* ceria (CeO2) (Fm-3m), H_i: DD-RSH-CAM (remark: not checked against measurements) highest stable charge 1 e
* gallium zinc oxide (amorphous, 1 Ga per 2 Zn), O atom (bonded to 1 Ga and 3 Zn at 1.87 to 2.09 Å), quenched structure 2, no defects: HSE06 on r2SCAN geometries (remark: such values missed their lab check; a learned potential made the glass) quadrupole coupling C_Q of ¹⁷O -3.32 MHz
* SiOCH model surface of methylated a-SiO2 (2.8 Si-CH3/nm², 1.4 OH/nm²), reaction OH* + BuCCH → C6H9* + H2O (BuCCH = 1-hexyne), A = 1.45 nm², P = 10 Pa: transition-state theory on HSE06-D3(BJ)//r2SCAN+rVV10 (remark: r2SCAN+rVV10 missed its lab check on sticking probabilities; one patch of a glass that a learned potential made; the slab may have a lower form; with estimated vibrations) log10 of the rate constant of the reaction from the adsorbed state in s⁻¹ (250 °C) -10.6
* metal-ferroelectric-metal stack of (111)-oriented Pca2_1 HfO2 and Rh(111) electrodes at zero bias, 6 cation planes thick, fcc Rh strained to fit the film, abrupt single-domain model, polarization counted from cubic fluorite, planes counted from the interface that the polarization points away from: r2SCAN+rVV10 (remark: not checked against measurements) mean cation Bader charge in cation plane 1 2.59 e, mean cation Bader charge in cation plane 2 2.66 e, mean cation Bader charge in cation plane 3 2.66 e, mean cation Bader charge in cation plane 4 2.66 e, mean cation Bader charge in cation plane 5 2.66 e, mean cation Bader charge in cation plane 6 2.54 e